First-principles data

When MgPt₄Ga₂Al in R3̄m is calculated with r²SCAN, the plasma frequency is 6.39 eV, the rms Fermi velocity is 10.4 ×10⁵ m/s, the resistivity times mean free path is 13.0 ×10⁻¹⁶ Ω m², the lowest plasma frequency is 5.20 eV, the highest plasma frequency is 6.90 eV and the resistivity times mean free path along best axis is 11.1 ×10⁻¹⁶ Ω m².